Simulation summary

## cubic NbW3 (Pm-3m)
DFT (r2SCAN) results
atomic volume: 16.8 Å³/atom

## tetragonal BiScBa2O6 (P4/mmm)
DFT (PBE) results
atomic volume: 15.4 Å³/atom

## VSn2 (P6422), +1.2% uniaxial strain along [0001]
PET-OMat-S (machine-learned potential) results
strain-induced change in total energy: 1.073 meV/atom
σ (uniaxial, tension positive): 1.498 GPa

## rhombohedral LiBiO3 (lithium bismuthate) (R-3c), under biaxial strain of -2% in the (0001) plane
SevenNet-l3i5 (machine-learned potential) results
strain-induced change in total energy: 5.777 meV/atom
average in-plane normal stress (+ tensile, − compressive): -3.736 GPa

## monoclinic Ni2CoFe5B8 (Pm), +2% [100] uniaxial strain
rSCAN results
net spin moment: 0.63 μ_B/atom

## rhombohedral WNb2Ta2B5 (R-3m)
PET-OMat-S (machine-learned potential) results
polycrystalline shear modulus in the Voigt-Reuss-Hill approximation: 157.6 GPa
E_VRH: 390.7 GPa
elastic stiffness coefficient c11: 449.1 GPa
elastic stiffness coefficient c12: 131.3 GPa
elastic stiffness coefficient c13: 168.8 GPa
elastic stiffness coefficient c33: 414.7 GPa

## rhombohedral InSc3Y3N7 (R3m), +1.5% [0001] uniaxial strain
PET-OMat-S (machine-learned potential) results
atomic volume: 13.2 Å³/atom

## In2GaAlSb4 (Pm)
DFT (PBEsol) results
mean distance d_avg of the 4 nearest atoms from the Sb site: 2.737 Å

## hexagonal Ni7Si4 (P-6m2), (0001) in-plane biaxial strain of +1%, no out-of-plane cell relaxation
DFT (LDA) results
calculated E_gap: 0.00 eV

## hexagonal MoTiNb2Ta2N6 (P-6)
DFT (LDA) results
density of states N(E) averaged over approximately EF ± 0.4 eV: 0.143 states/eV per atom

## rhombohedral Ga2Al3P4As (R3m)
GFN1-xTB (tight binding) results
elastic stiffness coefficient c44: 32.00 GPa
Poisson's ratio (Hill): 0.269
empirical Vickers hardness estimate: 5.545 GPa
longitudinal sound velocity vl (polycrystalline): 6.046 km/s
vt (polycrystal): 3.401 km/s
Debye characteristic temperature from elastic data: 402.5 K

## Ag2CuIn (P3m1), at 2 GPa
DFT (PBEsol) results
atomic volume: 16.8 Å³/atom

## Ba2ZnMoO6 (Fm-3m), at 8 GPa
HSE06@PBE results
calculated lowest direct bandgap: 4.187 eV

## rhombohedral HfMg2SiO6 (R3)
MACE-MPA-0 (machine-learned potential) results
bulk modulus B: 148 GPa

## YNiAl4 (Cmcm)
DFT (PBE) results
atomic volume: 17.3 Å³/atom

## cubic Ni2LaCaO6 (Fm-3m)
DFT (PBE) results
remark: doubtful
density of states N(E) averaged over approximately EF ± 0.2 eV: 0.759 states/eV per atom
near-EF spin polarization: -48.86 %

## tetragonal AlGaCo2 (P4/mmm), +3% [110] uniaxial strain
DFT (PBE) results
remark: without LO-TO splitting
highest optical phonon frequency at Γ: 347 1/cm

## GaVCGe (P3m1), at 4.5 GPa
DFT (PBEsol) results
mass per unit volume: 5.885 g/cc
average nearest-neighbor distance: 2.080 Å
shortest C–neighbor distance in the first coordination shell: 1.744 Å

## tetragonal PdFe2Ru (P4/mmm), -1.6% [100] uniaxial strain
MACE-MPA-0 (machine-learned potential) results
atomic volume: 13.7 Å³/atom

## Bi2OSe2, ultrathin sheet, at the lattice parameters of Bi2OS2
DFT (PBE) results
average nearest-neighbor distance: 2.598 Å
vertical height h between the lowest and highest atoms: 12.67 Å
average first-shell bond length around the Se site: 2.872 Å

## orthorhombic NiPtMnFe (Pmmm)
DFT (PBEsol) results
net spin moment: 0.00 μ_B/atom

## trigonal ScInO3 (P3m1)
DFT (PBE) results
average electron effective mass: 0.34 m0

## orthorhombic Cr2GeO4F2 (Pnma)
HSEsol results
remark: not the ground state
maximum spin magnetic moment on a single atom: 2.416 μ_B

## rhombohedral ZnPbSeTe (R3m)
DFT (LDA) results
direction-averaged hole mass mh (harmonic mean): 0.549 m0

## orthorhombic Ti5Hf3Si8 (Pmm2)
DFT (PBEsol) results
ΔEf: -0.57 eV atom⁻¹

## hexagonal TaMoSe4 (P-6m2)
rev-vdW-DF2 results
ΔEf: -0.73 eV atom⁻¹

## YGaP2 (P3m1), on the lattice of InGaP2
DFT (PBEsol) results
calculated E_gap: 0.57 eV

## orthorhombic SnHfS4 (Cmmm), (001) in-plane biaxial strain of +1.5%, no out-of-plane cell relaxation
DFT (PBEsol) results
density of states N(E) averaged over approximately EF ± 0.2 eV: 0.071 states/eV per atom
strain-induced change in total energy: 5.004 meV/atom
average in-plane normal stress (+ tensile, − compressive): 2.380 GPa

## rhombohedral TaSi6C7 (R3m)
DFT (PBE) results
remark: doubtful: it includes the strain energy of another functional's geometry
ΔEf: -0.14 eV atom⁻¹

## BaSrHf2O6 (P4/mmm), +1% uniaxial strain along [001]
DFT (PBE) results
remark: doubtful
direction-averaged hole mass mh (harmonic mean): 1.287 m0

## orthorhombic AgW (Cmmm)
SCAN results
remark: doubtful: it includes the strain energy of another functional's geometry
ΔEf: 0.73 eV atom⁻¹

## tetragonal NiPtGeSi (P4mm)
DFT (PBE) results
remark: without LO-TO splitting
highest optical phonon frequency at Γ: 288 1/cm